First-principles data

Σ7 (111) twist grain boundary in fcc Al by PBEsol + Landauer transport (remark: the same calculation in r2SCAN missed its lab check) → area-normalized resistance 0.241 fΩ m², average probability of electron reflection 26.2 %, ballistic Landauer conductance per unit area 1.087 ×10¹⁵ S/m²
fcc-Rh(111)/CsCl-structured IrAl(110) heterointerface, lowest layer listed first, 10 and 5 surface cells matched, strain within 2.7%, close-packed rows parallel by r2SCAN + Landauer transport (remark: this method missed its lab check on sharp joins of pure metals; an idealized interface; it has moments that may be an artifact) → area-normalized resistance 4.70 fΩ m², mean electron reflection probability for incidence from the lower Rh 93.1 %, mean backscattering probability for electrons from the upper IrAl 51.1 %, ballistic Landauer conductance per unit area 0.1534 ×10¹⁵ S/m²
the fcc Rh(001) / 3.5 O atoms per nm² / fcc Rh(001) junction, listed from the bottom up, close-packed rows parallel by PBEsol + Landauer transport (remark: the same calculation in r2SCAN missed its lab check on sharp joins of pure metals; an idealized interface) → area-normalized resistance 0.149 fΩ m², average probability of electron reflection 25.9 %, ballistic Landauer conductance per unit area 1.744 ×10¹⁵ S/m²
(20-23)[1-210] STGB in hcp Os by r2SCAN + Landauer transport (remark: this method missed its lab check; may not be converged) → area-normalized resistance 0.746 fΩ m², average probability of electron reflection 51.3 %, ballistic Landauer conductance per unit area 0.6878 ×10¹⁵ S/m²
fcc Cu(001) / bcc W(001) junction, bottom-to-top order, 8:5 surface-cell match, maximum strain 0.5%, 18° twist between close-packed rows of successive crystals by PBEsol + SOC + Landauer transport (remark: the same calculation in r2SCAN missed its lab check; an idealized interface) → area-normalized resistance 1.37 fΩ m², mean electron reflection probability for incidence from the lower Cu 63.1 %, mean electron reflectance for downward incidence from the upper W 49.4 %, ballistic Landauer conductance per unit area 0.4108 ×10¹⁵ S/m²
Σ73 (11 -3 4)[11-2] symmetric tilt grain boundary in bcc W by r2SCAN + Landauer transport (remark: this method missed its lab check; may not be converged) → area-normalized resistance 1.56 fΩ m², average probability of electron reflection 57.3 %, ballistic Landauer conductance per unit area 0.3676 ×10¹⁵ S/m²
Ru(0001)/O/Ru(0001) sandwich (hcp Ru, 45.6 O atoms per nm²), stacking from bottom to top, close-packed rows parallel by PBEsol + Landauer transport (remark: the same calculation in r2SCAN missed its lab check on sharp joins of pure metals; an idealized interface; its magnetic state is unsure; a lower structure may exist) → area-normalized resistance 3.02 fΩ m², average probability of electron reflection 83.6 %, ballistic Landauer conductance per unit area 0.2766 ×10¹⁵ S/m²
bcc Mo(110) / 7.5 Cl atoms per nm² / CsCl-type NiAl(110) junction, bottom-to-top order, 9:6 surface-cell match, maximum strain 2.5%, 16° twist between close-packed rows of successive crystals by LAK + Landauer transport (remark: the same calculation in r2SCAN missed its lab check on sharp joins of pure metals; an idealized interface) → area-normalized resistance 3.28 fΩ m², mean electron reflection probability for incidence from the lower Mo 78.0 %, mean backscattering probability for electrons from the upper NiAl 77.5 %, ballistic Landauer conductance per unit area 0.2371 ×10¹⁵ S/m²